{"compound": "NiPtF6", "space_group": "R-3", "method": "r²SCAN+U, quasi-harmonic to first order", "orientation-averaged CLTE at 300 K calculated with r²SCAN+U [×10⁻⁶ K⁻¹]": 16.2, "mean linear thermal expansion coefficient from 300 to 1000 K calculated with r2SCAN+U [×10⁻⁶ K⁻¹]": 18.2, "Grüneisen γ (r²SCAN+U, 300 K)": 0.75, "(∂p/∂T)_V (300 K, r2SCAN+U) [MPa/K]": 2.07}